WSi2 [I4/mmm, #139], rhodium diffusion via vacancies, on W's site, paired with a vacancy of W
functional: PBEsol on r2SCAN geometries
remark: not checked against measurements; may not be converged with the cell's size
solute-vacancy binding energy (positive if they attract): 0.26 eV

IrSi [Pnma, #62], platinum diffusion via vacancies, on Ir's site, paired with a vacancy of Ir, axes b < a < c
functional: r2SCAN
remark: not checked against measurements
solute-vacancy binding energy (positive if they attract): 0.03 eV

MoSi2 [I4/mmm, #139], gallium diffusion via vacancies, on Si's site, paired with a vacancy of Si
functional: PBEsol on r2SCAN geometries
remark: not checked against measurements; may not be converged with the cell's size
solute-vacancy binding energy (positive if they attract): -0.12 eV

TiC [Fm-3m, #225], lanthanum diffusion via vacancies, on Ti's site, paired with a vacancy of Ti
functional: r2SCAN
remark: not checked against measurements
solute-vacancy binding energy (positive if they attract): 3.57 eV

TaN [P-6m2, #187], germanium diffusion via vacancies, on N's site, paired with a vacancy of N
functional: r2SCAN
remark: not checked against measurements; may not be converged with the cell's size
solute-vacancy binding energy (positive if they attract): 0.60 eV

ZrN [Fm-3m], Sb migration by the vacancy mechanism, on N's site, paired with a vacancy of N
functional: optB86b-vdW on r2SCAN geometries
remark: not checked against measurements
solute-vacancy binding energy (positive if they attract): 0.19 eV

OsAl [Pm-3m], Ru migration by the vacancy mechanism, on Os's site, paired with a vacancy of Os
functional: r2SCAN
remark: not checked against measurements
solute-vacancy binding energy (positive if they attract): 0.04 eV

Ti3SiC2 [P63/mmc, #194], platinum diffusion via vacancies, on Si's site, paired with a vacancy of Si
functional: PBEsol on r2SCAN geometries
remark: not checked against measurements
solute-vacancy binding energy (positive if they attract): 0.02 eV

ZrB2 [P6/mmm, #191], tin diffusion via vacancies, on Zr's site, paired with a vacancy of Zr
functional: r2SCAN
remark: not checked against measurements; may not be converged with the cell's size
solute-vacancy binding energy (positive if they attract): 0.52 eV

TaB2 [P6/mmm, #191], titanium diffusion via vacancies, on Ta's site, paired with a vacancy of Ta
functional: optB86b-vdW on r2SCAN geometries
remark: not checked against measurements
solute-vacancy binding energy (positive if they attract): -0.02 eV

NbB2 [P6/mmm, #191], lanthanum diffusion via vacancies, on Nb's site, paired with a vacancy of Nb
functional: r2SCAN
remark: not checked against measurements; the ideal crystal is unstable in this method
solute-vacancy binding energy (positive if they attract): 0.03 eV

Nb4N3 [I4/mmm, #139], silicon diffusion via vacancies, on Nb's site, paired with a vacancy of Nb
functional: optB86b-vdW on r2SCAN geometries
remark: not checked against measurements
solute-vacancy binding energy (positive if they attract): 0.64 eV

NbC [Fm-3m, #225], indium diffusion via vacancies, on Nb's site, paired with a vacancy of Nb
functional: PBEsol on r2SCAN geometries
remark: not checked against measurements; the ideal crystal is unstable in this method
solute-vacancy binding energy (positive if they attract): -0.14 eV

Ni2Si [Pnma, #62], aluminum diffusion via vacancies, on Ni's site, paired with a vacancy of Ni, axes b < a < c
functional: RPBE on r2SCAN geometries
remark: not checked against measurements
solute-vacancy binding energy (positive if they attract): 0.18 eV

Ni2Al3 [P-3m1, #164], niobium diffusion via vacancies, on Al's site, paired with a vacancy of Al
functional: RPBE on r2SCAN geometries
remark: not checked against measurements; a structure wasn't relaxed in its final electronic state
solute-vacancy binding energy (positive if they attract): 0.25 eV

TiB2 [P6/mmm], Cd migration by the vacancy mechanism, on Ti's site, paired with a vacancy of Ti
functional: PBEsol on r2SCAN geometries
remark: not checked against measurements; may not be converged with the cell's size
solute-vacancy binding energy (positive if they attract): 0.10 eV